Calculated properties

When WMoS4 in P-6m2 (-2% uniaxial strain along [11-20]) is calculated with GFN1-xTB (tight binding) (remark: doubtful: it relaxed to a cell whose proportions differ from the given one's by over 8%; without LO-TO splitting), the highest zone-center phonon is 450 cm⁻¹.

We ran GFN1-xTB (tight binding) on Ge5Si in P3m1 (+2% biaxial strain in the (0001) plane) (remark: without LO-TO splitting) and found that its highest zone-center phonon is 305 cm⁻¹.

When PbTi2SnO6 in P4/mmm is calculated with SCAN (remark: doubtful), the electron effective mass is 0.70 electron masses.

We ran hybrid DFT (HSE06) on PbBi2ZrO6 in Pmm2 and found that its computed band gap is 2.06 eV.